| Compound | Symmetry | Method | Formation energy [eV per atom] |
|---|---|---|---|
| rhombohedral HfSiF<sub>8</sub> | R-3m | r2SCAN+rVV10 | -3.58 |
| La2Mo2O7 | Fd-3m | r2SCAN | -2.86 |
| tetragonal LuMoGe | P4/nmm | r2SCAN | -0.53 |
| hexagonal Re<sub>5</sub>Os<sub>4</sub>B | P-6m2 | r2SCAN | -0.12 |
| tetragonal CaZr<sub>5</sub>C<sub>3</sub> | P4/mmm | r2SCAN | -0.43 |
| cubic Sr<sub>3</sub>V<sub>4</sub>O<sub>12</sub> | Im-3m | r2SCAN | -2.88 |
| cubic Ti<sub>3</sub>CrRu<sub>8</sub>GaGe<sub>3</sub> | Pm-3m | r2SCAN | -0.65 |
| cubic ScAu<sub>2</sub>Zn | Fm-3m | r2SCAN | -0.64 |